First-principles data

Compound & Symmetry & Case & Method & Remark & Result \\
\hline
BiK$_2$SbS$_4$ & No. 10 & Sb-121 Moessbauer spectrometry & r²SCAN+rVV10 & - & δ(Sb) relative to InSb -9.19 mm/s; quadrupole coupling eQV_zz at the Sb site -0.48 mm/s; EFG tensor eigenvalue V$_{zz}$ for Sb 1.10 ×10²¹ V/m²; electric field gradient asymmetry η at the antimony nucleus 0.23 \\
Nb$_2$ZrC$_2$ & No. 71 & - & r2SCAN & - & stiffness coefficient c$_{44}$ 84.3 GPa; stiffness coefficient c$_{55}$ 158 GPa; stiffness coefficient c$_{66}$ 131 GPa \\
HgSr$_2$I$_4$ & No. 166 & - & HSE06 & - & theoretical smallest direct band-gap energy E$_g$,dir 4.10 eV; theoretical SOC-corrected band gap 3.96 eV; theoretical lowest direct energy gap with spin–orbit effects 4.09 eV \\
Sn$_3$AsSe$_6$ & No. 11 & - & r²SCAN+rVV10 & metallic, and in good metals electrons carry most of the heat & Pugh's ratio B/G 2.09; compressional wave velocity 2.95 km/s; shear-wave speed c$_s$ 1.59 km/s; average acoustic velocity 1.78 km/s; θ$_{Debye}$ 179 K; minimum lattice thermal conductivity 0.39 W m-1 K-1 \\
Sn$_5$Ga$_2$La$_5$ & No. 12 & - & r2SCAN & - & average interband contribution to Im(ε) in the 800–2500 nm range 30 \\
Pt$_2$PaLi$_2$ & No. 166 & - & r2SCAN & - & EFG tensor eigenvalue V$_{zz}$ for Li -0.03 ×10²¹ V/m² \\
InNi$_9$Y$_2$ & No. 65 & - & r2SCAN & - & Bader partial charge averaged over Y sites 1.72 e; Bader partial charge averaged over Ni sites -0.40 e; Bader partial charge averaged over In sites 0.12 e \\
Zr$_4$SnC$_2$Bi & No. 187 & - & r2SCAN & - & ε″ (interband, 0.5 eV) 43; ε″ (interband, 0.75 eV) 39; ε″ (interband, 1 eV) 32; ε″ (interband, 1.25 eV) 21; ε″ (interband, 1.5 eV) 17; ε″ (interband, 2 eV) 14 \\
LuNaPo$_2$ & No. 166 & - & r²SCAN shifted to the HSE06 gap + spin-orbit coupling & - & n$_∞$ 3.03; ion-clamped dielectric constant 9.21; refractive index at 589 nm 3.99; optical birefringence (λ → ∞) 0.322; 589 nm birefringence 0.718; direct absorption onset at α = 1 μm⁻¹ 1.41 eV \\
RuCr$_2$Ta$_3$ & No. 123 & - & r2SCAN & - & Ru quadrupolar coupling constant C$_Q$ (absolute value) 37.0 MHz; highest Ru NQR frequency 11.1 MHz \\
Ti8C5 & R-3m & - & r2SCAN & - & ε″ (interband, 0.5 eV) 67; ε″ (interband, 0.75 eV) 31; ε″ (interband, 1 eV) 26; ε″ (interband, 1.25 eV) 19; ε″ (interband, 1.5 eV) 20; ε″ (interband, 2 eV) 13 \\
Cd$_3$NaRb$_4$F$_{12}$ & No. 229 & - & r2SCAN & - & spontaneous magnetization 0.035 T; spin polarization at the Fermi level -99 % \\
Ag$_2$Si$_2$O$_5$ & No. 60 & - & r2SCAN & - & number of electrons in occupied 4d states per Ag atom 9.9; occupied Ag 4d band center relative to the valence band maximum -1.78 eV; number of electrons in occupied 3p states per Si atom 0.9; occupied Si 3p band center relative to the valence band maximum -5.81 eV; number of electrons in occupied 2p states per O atom 5.2; occupied O 2p band center relative to the valence band maximum -3.98 eV \\
Ni14RuGa & Amm2 & - & r2SCAN & - & d$_{NN}$(Ni–Ni) 2.46 Å; Ni–Ga nearest-neighbor distance 2.49 Å; Ni–Ru nearest-neighbor distance 2.49 Å \\
Bi$_2$Ca$_2$O$_5$ & No. 2 & - & HSE06 & - & theoretical band gap E$_g$ 3.75 eV \\
GaIn$_{15}$Mg$_4$ & No. 123 & - & r2SCAN & - & indium 5s density of states at the Fermi energy per eV per indium atom 0.13; indium 5p density of states at the Fermi energy per eV per indium atom 0.30; gallium 4s density of states at the Fermi energy per eV per gallium atom 0.15; gallium 4p density of states at the Fermi energy per eV per gallium atom 0.30 \\
OsIn$_3$Na$_3$O$_8$ & No. 166 & - & r²SCAN shifted to the HSE06 gap & - & n$_∞$ 2.19; ion-clamped dielectric constant 4.81; refractive index at 589 nm 1.87; optical birefringence (λ → ∞) 0.444; 589 nm birefringence 0.012; direct absorption onset at α = 1 μm⁻¹ 1.32 eV \\
AuFeY$_2$C & No. 123 & - & r2SCAN & - & Bader partial charge averaged over Y sites 1.76 e; Bader partial charge averaged over Fe sites 0.10 e; Bader partial charge averaged over Au sites -1.75 e; Bader partial charge averaged over C sites -1.88 e \\
Bi$_4$Sc$_2$Ba$_3$ & No. 12 & - & r²SCAN+rVV10 & - & electron effective mass at 4° from the c axis 1.8 m₀; electron effective mass along b 2.1 m₀; m$_e$* (4° from a*) 5.8 m₀ \\
Zr$_2$CrSrN$_4$ & No. 63 & - & r2SCAN & - & strontium 4d density of states at the Fermi energy per eV per strontium atom 0.16; chromium 3d density of states at the Fermi energy per eV per chromium atom 0.83; zirconium 4d density of states at the Fermi energy per eV per zirconium atom 0.45; nitrogen 2p density of states at the Fermi energy per eV per nitrogen atom 0.13 \\
Zr2AuIn & P4/mmm & - & r2SCAN & - & absorption cross section per particle volume (C$_{abs}$/V) for a small sphere immersed in water, 400 to 700 nm 17 μm²/μm³; absorption cross section per particle volume (C$_{abs}$/V) for a small sphere immersed in water, 700 to 1350 nm 6.1 μm²/μm³ \\
AgAu2Cd4 & R-3m & - & r2SCAN & - & Bader partial charge averaged over Ag sites -0.07 e; Bader partial charge averaged over Au sites -0.79 e; Bader partial charge averaged over Cd sites 0.41 e \\
SmPmTl$_2$Se$_4$ & No. 10 & - & r²SCAN+rVV10 shifted to the HSE06 gap & - & refractive index for 589 nm light polarised parallel to the b-axis 2.98; n (E ∥ a, λ = 589 nm) 2.98; RI (λ = 589 nm, ⊥ ab plane) 3.05 \\
NiY$_2$Ge$_6$ & No. 38 & - & r2SCAN & - & K$_0$ 90 GPa \\
WCr3 & Fm-3m & - & r2SCAN & - & d$_{NN}$(Cr–Cr) 2.59 Å; W–Cr nearest-neighbor distance 2.59 Å \\
Al$_3$Zn$_4$Ag$_2$ & No. 12 & - & r2SCAN & - & spectral reflectance R(λ) at 450 nm 80 %; spectral reflectance R(λ) at 550 nm 78 %; spectral reflectance R(λ) at 633 nm 78 %; spectral reflectance R(λ) at 650 nm 78 % \\
Ba$_8$PN$_3$Br$_4$ & No. 166 & - & r²SCAN+rVV10 shifted to the HSE06 gap & - & n$_∞$ 2.23; ion-clamped dielectric constant 4.99; refractive index at 589 nm 2.47; optical birefringence (λ → ∞) 0.025; 589 nm birefringence 0.057; direct absorption onset at α = 1 μm⁻¹ 2.13 eV \\
Ce3Pd3Bi4 & I-43d & - & r²SCAN+rVV10 & - & average volume of cerium atoms by Bader partitioning 21.7 Å³; average volume of palladium atoms by Bader partitioning 21.8 Å³; average volume of bismuth atoms by Bader partitioning 30.6 Å³ \\
NbMnRuSi & F-43m & - & HSE06 & - & theoretical smallest direct band-gap energy E$_g$,dir 0.87 eV; theoretical SOC-corrected band gap 0.30 eV; theoretical lowest direct energy gap with spin–orbit effects 0.81 eV \\
MnSmCsSe$_3$ & No. 63 & - & r²SCAN+rVV10 & - & conduction-band effective mass 2.40 m₀ \\
SnVRh$_2$ & No. 139 & - & r2SCAN & - & formation energy from the elements -0.49 eV atom⁻¹ \\
La$_2$SrO$_4$ & No. 227 & - & r2SCAN & - & Pugh's ratio B/G 2.91; compressional wave velocity 5.16 km/s; shear-wave speed c$_s$ 2.50 km/s; average acoustic velocity 2.81 km/s; θ$_{Debye}$ 311 K; minimum lattice thermal conductivity 0.78 W m-1 K-1 \\